Simulation summary

With PBE0-D3(BJ), we obtain for gaseous TeMe(iBu) a d_min(Te-C), central atom to ligand of 2.138 angstrom, a r_max(Te–C), central atom to ligand of 2.156 angstrom, a partial charge on the central Te from IAO population analysis of 0.26 e and an atoms-in-molecules (AIM) charge of the central Te atom of 0.40 e.